DFT results

Compound	Space group	Case	Theory	Remark	Result
α-cristobalite SiO2(101) with 4.9 single silanols per nm²	-	gain peak (mostly the antisymmetric deformation of CH3 bonded to Mo) in the infrared difference spectrum (after less before, reacting groups only, field normal to the surface, 20 cm-1 line width) of the step O-MoCl4* + AlMe3 → O-MoMeCl3* + AlMe2Cl (earlier: MoCl5 binds at O-H and loses Cl as HCl), 1.6 nm² cell	r2SCAN+rVV10	such values missed their lab check in r2SCAN+rVV10; the product may have lower forms	harmonic wavenumber 1412 cm-1
cuprite cuprous oxide	-	interstitial H atom (H_i), charge +1, Cs symmetry, local vibrational mode: the 4th highest of 6 found about its light atoms, mostly of atoms other than the defect's H, in a phonon gap	DFT-r2SCAN	its lab check passed, but had no case like this; the structure may be metastable in r2SCAN	harmonic wavenumber 480 cm-1; harmonic wavenumber (D in place of the defect's H) 465 cm-1; harmonic wavenumber (¹⁸O in place of ¹⁶O at an O 0.98 Å from the defect's H) 462 cm-1
GaN (gallium nitride)	-	P–P defect pair (P_N–P_N), charge +2, Cs symmetry, local vibrational mode: the highest of 4, mainly a stretch of Ga-P, in a phonon gap	RPBE at r2SCAN's lattice	its lab check passed, but had no case like this	harmonic wavenumber 474 cm-1
bixbyite In2O3	Ia-3	Si on In's site next to a vacancy of In, charge -2, C1 symmetry, local vibrational mode: the 3rd highest of 4	HSE06 at r2SCAN's lattice	its lab check passed, but had no case like this	harmonic wavenumber 830 cm-1
bare Rh(111)	-	band of the symmetric Rh-O stretch of O bonded to three Rh (one mode per cell) at the reacting site after the step OMe* → O* + CH3* (earlier: OMe is adsorbed alone), 1.0 nm² cell	rev-vdW-DF2	such values missed their lab check in r2SCAN+rVV10; the product may have lower forms	harmonic wavenumber 521 cm-1
θ_O = 0.5 ML on W(110), threefold hollow sites, (2×1)	-	band of the C-H stretch of CH3 bonded to N (the lower in wavenumber of 2 such; one mode per cell) at the reacting site after the step SiMe3(NMe2) → SiMe3* + NMe2*, supercell cross-section 1.1 nm²	r2SCAN+rVV10	such values missed their lab check in r2SCAN+rVV10; the product may have lower forms	harmonic wavenumber 2785 cm-1; anharmonic wavenumber (Morse estimate) 2616 cm-1; harmonic wavenumber with D in place of H 2026 cm-1
amorphous InGaZnO4 surface carrying 6.9 × 10¹⁴ OH/cm²	-	band of the symmetric Ga-C stretch of CH3 bonded to Ga (one mode per cell) at the reacting site before the step O-GaMe2* + H2O → O-GaMe(OH)* + CH4 (earlier: GaMe3 binds at O-H and loses Me as CH4), supercell cross-section 1.2 nm²	r2SCAN+rVV10	such values missed their lab check in r2SCAN+rVV10; one small patch, and a learned potential made the glass	harmonic wavenumber 536 cm-1; harmonic wavenumber with D in place of H 485 cm-1
α-quartz germanium dioxide	#152	Al–H defect pair (Al_Ge–H_i), charge 0, C1 symmetry, local vibrational mode: the 2nd highest of 6, a bend or wag of H across its bond to O	HSE06 at r2SCAN's lattice	-	harmonic wavenumber 1211 cm-1